First-principles data

AlN, O$_\text{N}$-Zr$_\text{Al}$ associate, charge 0, spin 1, about Cs symmetry, nucleus: Al with 3 N at 1.88 to 1.93 Å and 1 O at 1.97 Å, 2.76 Å from the atom with the most spin | r2SCAN on HSE06 geometries (remark: the ground state is unsure; the isotropic part lacks core polarization) | isotropic component of the aluminum-27 hyperfine interaction 31.8 MHz | ²⁷Al anisotropic hyperfine constant b (A∥ = a + 2b) 4.86 MHz